DFT results

Q: What does r2SCAN meta-GGA give for Sr2Al2Si3 [C2/m]?
A: The net magnetic moment is 0.00 μB per atom.